{"compound": "EuB2S4", "space_group": "No. 14", "method": "r2SCAN", "formation energy from the elements [eV/atom]": -1.07}
{"compound": "Tm2Te4O11", "space_group": "C2/c", "method": "r2SCANh", "formation energy from the elements [eV/atom]": -2.01}